vdW-DF3-opt2 gives K2NaYCl6 in R-3 (-3% biaxial strain in the (0001) plane) a theoretical band gap Eg of 5.2 eV.